DFT results

[HSEsol] CdCu2O4Sn in P-3m1, at 20 GPa: theoretical band gap = 0.00 eV
[DFT-PBE] Ba2SnTiO6 in P4/mmm, +0.5% biaxial strain in the (110) plane: energy relative to the unstrained cell = 0.578 meV/atom, mean in-plane stress, positive in tension = 1.537 GPa
[revPBE] Hf3ZrO8 in Amm2: theoretical band gap = 4.38 eV
[DFT-PBE] GePd3Si3Zr in Pm: density of states within about 0.2 eV of the Fermi level = 0.397 states/eV per atom
[DFT-PBEsol] O6PbSnTi2 in P4/mmm, at 4.5 GPa: lattice constant a = 3.881 Å, lattice constant c = 7.761 Å, density = 7.352 g/cm³, mean distance to the nearest neighbour = 2.098 Å, shortest distance from Pb to its first shell of neighbours = 2.744 Å, longest distance from Pb to its first shell of neighbours = 2.757 Å
[PBE+D3(BJ)] S7SeW4 in Cm, -2.4% biaxial strain in the (100) plane (remark: doubtful): electron effective mass = 0.43 electron masses
[PBE+D3] BiLi3 in P63/mmc, -1.6% uniaxial strain along [0001]: hole mass (harmonic mean over directions) = 0.253 m_e
[DFT-r2SCAN] FeRu in Pm-3m, -1% biaxial strain in the (001) plane: magnetic moment = 0.00 μB per atom
[DFT-PBE] C2PtRb2 in P-3m1, on the lattice of K2PtC2: lowest optical phonon at the zone centre (negative if imaginary) = 43.96 cm⁻¹
[DFT-PBE] KO6ScTi2 in Amm2: electron effective mass = 4.96 electron masses
[PBE+D3(BJ)] AsF5 in I4/m: elastic constant C33 = 178.8 GPa, elastic constant C44 = 8.02 GPa, Poisson's ratio (Hill average) = 0.238
[PET-OMAD-S (machine-learned potential)] AlN7Sc6 in R-3m: bulk modulus = 199 GPa
[revPBE] B6P in R-3m: electron effective mass = 0.38 electron masses
[MACE-MPA-0 (machine-learned potential)] Al8CoCuRh2 in Cmmm: lowest optical phonon at the zone centre (negative if imaginary) = -59.65 cm⁻¹
[DFT-PBE] Al2InP3 in P3m1: lattice constant a = 3.995 Å, lattice constant c = 9.807 Å, density = 3.205 g/cm³, mean distance to the nearest neighbour = 2.407 Å
[PET-OMat-S+D3(BJ) (machine-learned potential)] Al2SSe in P-6m2 (remark: without LO-TO splitting): highest zone-center phonon = 470 cm⁻¹